compound	symmetry	case	functional	remark	result
H interstitial near the HfO$_2$/GaN(0001) interface	-	3.9 Å inside the amorphous HfO$_2$ from interface 1, where it meets the Ga face (0001) of GaN, charge +1 geometry bonded to 1 O, charge -1 geometry bonded to 3 Hf	HSE06	one site in one model; one charge is only metastable; the glass itself may hold the carrier; includes a wider rearrangement of the stack; its depth differs with its charge; this method missed its lab check	transition level above valence band of GaN (+1/-1) 3.77 eV; transition level below conduction band of GaN (+1/-1) -0.56 eV; transition level above valence band of amorphous HfO2 (+1/-1) 4.62 eV; transition level below conduction band of amorphous HfO2 (+1/-1) 0.93 eV
cubic CoSi	P2$_1$3, no. 198	randomly located carbon interstitial defects (C_i), 12.0 defects per 100 lattice sites, initialized ferromagnetically	GGA-PBEsol	the interstitials may not be on their most stable site; the lattice partly rebuilt itself on relaxing; a cell changed shape, which a film might not allow; not fully relaxed	shortest distance from C to the nearest C 2.42 Å; shortest distance from C to the nearest Co 1.79 Å; shortest distance from C to the nearest Si 1.79 Å; shortest distance from Co to the nearest Co 2.39 Å; shortest distance from Co to the nearest Si 2.15 Å; shortest distance from Si to the nearest Si 2.39 Å
dimerized Ge(100)-(2×1) with one OH at the same end of every dimer in the row and one H at the opposite end	-	etch step (*Ge)2(*GeH)Ge(OH) + HF(g) + HF(g) → (*Ge)2(*GeH)GeF + HF(g) + H2O(g) (HF replacing OH, with a second HF as the proton's relay), reacting Ge with initial Ge–O 1.80 Å and Ge–Ge 2.44, 2.45, 2.52 Å, 1.80 Å bond cleaved, 1.28 nm² supercell	transition-state theory on HSE06-D3(BJ)//r2SCAN+rVV10	r2SCAN+rVV10 missed its lab check on barriers; the products lie above the transition state	log10 of the rate constant of crossing the barrier in s⁻¹ (from the adsorbed state, 25 °C) 0.4; log10 of the rate constant of crossing the barrier in s⁻¹ (from the adsorbed state, 250 °C) 5.9; log10 of the rate constant of crossing the barrier in s⁻¹ (from the adsorbed state, 600 °C) 8.9
SiH$_3$N(CH$_3$)$_2$(ads) on (Ni,Si)-terminated NiSi(111) with Cl preadsorbed at 6.9 nm⁻²	-	periodic surface cell of 1.16 square nanometres	optB88-vdW//rev-vdW-DF2	the same calculation in rev-vdW-DF2 missed its lab check on clean surfaces	adsorption energy (negative if bound) -0.81 eV
adsorbate-free Cu(111)	-	reaction C5H5* + H* → CpH (ligand's removal by adsorbed hydrogen; following CpH → C5H5* + H*), 0.88 nm² simulation cell	transition-state theory on rev-vdW-DF2//r2SCAN+rVV10	not checked against measurements	log10 of the rate constant of crossing the barrier in s⁻¹ (100 °C) -0.8; log10 of the rate constant of crossing the barrier in s⁻¹ (200 °C) 2.1; log10 of the rate constant of crossing the barrier in s⁻¹ (300 °C) 4.0; log10 of the rate constant of crossing the barrier in s⁻¹ (400 °C) 5.3
monoclinic ordered In$_{0.125}$Al$_{0.875}$N	Cm, no. 8	Pt-for-In substitution, ordered alloy, chemical potentials vs. elemental references: -1.88 eV (Pt), 0 eV (In)	r2SCAN with HSE06 band edges	an unsure finite-size correction; not checked against measurements	formation energy with Fermi level at valence band top (charge +3) 3.13 eV; formation energy with Fermi level at valence band top (charge -3) 16.65 eV
4H-SiC	P6$_3$mc, no. 186	Pt in an interstitial position, 4H polytype, charge +1, spin 1/2, about C1 symmetry, nucleus: C with 4 Si at 1.85 to 1.91 Å, 2.68 Å from the atom with the most spin	HSE06	-	isotropic ¹³C hyperfine coupling a 13.1 MHz; axial ¹³C hyperfine coupling b (A∥ = a + 2b) 2.15 MHz; net spin on the atom (in its Voronoi cell) 0.018 electrons; net s spin on the atom (in its PAW sphere) 0.002 electrons; net p spin on the atom (in its PAW sphere) 0.009 electrons
amorphous In2O3	-	O atom (bonded to 3 In; 2.75 Å from the defect) at an O vacancy holding two H (charge +2; as one H on metal and a hydroxyl; the missing O was bonded to 4 In; nearest metals In at 2.1 Å, In at 2.1 Å, In at 2.4 Å, In at 2.6 Å and In at 3.5 Å)	LAK on r2SCAN geometries	such values missed their lab check; a learned potential made the glass	quadrupole coupling C_Q of ¹⁷O 4.45 MHz
α-cristobalite SiO$_2$(101) slab bearing 4.9 single silanols (≡Si-OH) per square nanometer of surface	-	band of the bend of OH bonded to Si (mixed with the Si-O stretch of OH bonded to Si; the 3rd highest in wavenumber of 3 such; one mode per cell) at the reacting site after the step O-H* + SiMe2(NMe2)2 → O-SiMe(NMe2)2* + CH4, slab model with a cell area of 1.6 nm²	rev-vdW-DF2	such values missed their lab check in r2SCAN+rVV10; the product may have lower forms	harmonic wavenumber 882 cm-1
[Sb(H$_2$PO$_4$)$_2$(OH)(H$_2$O)] dissolved in water	-	seesaw, singlet, ligand bound by 2 phosphoryl O, protonated at phosphoryl O ×4; ligand, in any protonation state: phosphate	B3LYP-D4/C-PCM with no outer waters	-	shortest bond length from Sb to the ligand's phosphoryl O 2.067 Å; longest bond length from Sb to the ligand's phosphoryl O 2.101 Å; bond length from Sb to hydroxide 2.022 Å; bond length from Sb to water 2.502 Å
splitting of chemisorbed MoO$_2$I into adsorbed MoOI and an oxygen adatom on Si-terminated Mo$_5$Si$_3$(110)	-	-	rev-vdW-DF2	this method missed its lab check; the saddle has no imaginary mode on a rigid slab	activation barrier from the adsorbed reactant 0.48 eV
the reactant complex of the gas-phase protolysis Ta(CH3)3Cl2 + N2H4 → Ta(NH2NH)(CH3)3Cl + HCl	-	singlet	ωB97X-D3(BJ)	-	Ta-Cl distance (bond that the reaction breaks) 2.47 Å; Ta-Cl Mayer bond order (bond that the reaction breaks) 0.78; H-N distance (bond that the reaction breaks) 1.01 Å; H-N Mayer bond order (bond that the reaction breaks) 0.94; Ta-N distance (bond that the reaction forms) 2.32 Å; Ta-N Mayer bond order (bond that the reaction forms) 0.75
bare Ir(111) substrate	-	ordered monolayer of the thiol C10H5F17S (R-SH → RS* + ½ H2, R = 1H,1H,2H,2H-perfluorodecyl), 3.14 × 10¹⁴ molecules/cm², 2 per cell	rev-vdW-DF2	not checked against measurements	work function of the uncoated surface 5.79 eV
hydroxylated anatase TiO$_2$ (001) facet with 4.7 singly coordinated OH groups per nm²	-	Zr atom (in C8H26N4Zr; bonded to 4 N, and to 2 O of the surface) of reacted Zr(NMe2)4 (turned into C8H26N4Zr (with H2 from the slab, on O)), θ = 0.78 nm⁻²	HSE06 ΔSCF on r2SCAN+rVV10 geometries	not checked against measurements; the real surface's full reconstruction is left out; other products may be lower; less sure for a transition metal in a compound	core-level Zr 3d5/2 binding-energy shift (relative to Zr bonded to 4 N in gaseous Zr(NMe2)4) 1.41 eV
gas-phase complex formed between WCl$_5$ and CH$_3$C(O)OH before protolysis releases HCl and leaves W(CH$_3$C(O)O)Cl$_4$	-	doublet state	PW6B95-D3(BJ)//ωB97X-D3(BJ)	not checked against measurements; strong spin-orbit coupling is left out	enthalpy at 298 K relative to the separated reactants -89.6 kJ/mol
(103)[010] symmetric tilt grain boundary in C11b MoSi2	-	uniaxial strain normal to the GB at 0 K (transverse lattice clamped), 36-site supercell, 3.2 Å minimum lateral extent, 12 Å between boundaries, 450 eV cutoff, strain measured from the clean bicrystal	r²SCAN	-	distance between the Mo-Si neighbours that the load stretches most (at 0% strain) 2.59 Å; radius of the largest void, to the nearest nucleus (at 0% strain) 1.7 Å
aqueous cleavage of the Ge-Ge bond of GeH(GeH$_3$)$_2$-GeH$_3$ (a cluster model of germanium) by HF with H$_3$O⁺	-	3 extra explicit H2O, preassociated etchant at 1 mol/L, alternative to the lowest path found, direct route, no adduct	r2SCAN-D4/SMD//B3LYP-D4	this method missed its lab check; a structure keeps a stray imaginary mode; ωB97M-V's barriers for Ge and SiGe are far above those from measured etch rates	Gibbs energy barrier at 25 °C (largest rise from the reactants or any minimum reached first) 180.9 kJ/mol
α-AlF3(01-12) with one added AlF3 unit	-	reaction Al* + 3 F* + 2 iPrOH(g) → AlF(OiPr)2(g) + 2 HF(g) at the added Al atom (originally bonded to 5 F), 1.92 nm² cell	rev-vdW-DF2//r2SCAN+rVV10	r2SCAN+rVV10 missed its lab check on which materials etch	overall reaction energy per atom removed 3.77 eV
a 5-atom Ti cluster on monolayer MoS2	-	lowest form found, unreacted with the surface	GGA-PBEsol	the same calculation in r2SCAN+rVV10 missed its lab check; the intact adatom is only metastable; rests on an intact structure that is metastable against reacting with the surface	binding energy per atom against isolated adatoms (positive if bound) 1.36 eV; energy to detach one atom as an isolated adatom 1.85 eV
TiF$_4$ + PH$_3$ → Ti(PH$_2$)F$_3$ + HF (gas-phase protonolysis)	-	-	transition-state theory with Eckart tunneling on PW6B95-D3(BJ)//ωB97X-D3(BJ)	the same calculation in ωB97M-V missed its lab check on rates	log10 of the rate constant in cm³ molecule⁻¹ s⁻¹ (100 °C, high-pressure limit) -35.5; log10 of the rate constant in cm³ molecule⁻¹ s⁻¹ (200 °C, high-pressure limit) -30.7; log10 of the rate constant in cm³ molecule⁻¹ s⁻¹ (300 °C, high-pressure limit) -27.5; log10 of the rate constant in cm³ molecule⁻¹ s⁻¹ (400 °C, high-pressure limit) -25.3
the aqueous cleavage of the Si-O bond of Si(OSiH3)F2-OSiH3 (a cluster model of SiO2) by HF2⁻	-	4 further explicit waters, etchant at 1 mol/L, associative path	PBE0-D3(BJ)/SMD//B3LYP-D4	this method missed its lab check; the change with temperature is unreliable; rough, as its top isn't a saddle	log10 of the Eyring rate per bond in s⁻¹ (80 °C, 1 mol/L of etchant) 6.3
AlN	-	S-Ge pair (S$_{N}$–Ge$_{Al}$), charge +1, spin 1/2, about Cs symmetry, nucleus: N with 3 Al at 1.89 to 1.91 Å and 1 Ge at 1.91 Å, 1.91 Å from the atom with the most spin	HSE06	this charge is never the stable one	isotropic ¹⁴N hyperfine coupling a 41.1 MHz; axial ¹⁴N hyperfine coupling b (A∥ = a + 2b) 4.48 MHz; quadrupole coupling eQVzz/h of ¹⁴N 1.74 MHz; field-gradient asymmetry η 0.28; net spin on the atom (in its Voronoi cell) 0.095 electrons; net s spin on the atom (in its PAW sphere) 0.014 electrons
gaseous VCl3(OtBu)⁻	-	triplet, anion of: (tert-butoxo)trichlorovanadium	ωB97X-D3(BJ)	-	Hirshfeld charge on the V atom 0.29 e; Hirshfeld charge on each Cl atom -0.33 e; Hirshfeld charge on the tert-butoxo ligand -0.30 e; Hirshfeld spin population on the V atom 1.81; Hirshfeld spin population on each Cl atom 0.05; Hirshfeld spin population on the tert-butoxo ligand 0.04
baddeleyite-type HfO$_2$	-	P-for-O substitution, O_3c site, defect charge -1, off-site relaxation of P	r²SCAN	-	on-site force constant of P (softest direction) 9.6 eV/Å²; on-site force constant of P (intermediate direction) 12.4 eV/Å²; on-site force constant of P (stiffest direction) 32.2 eV/Å²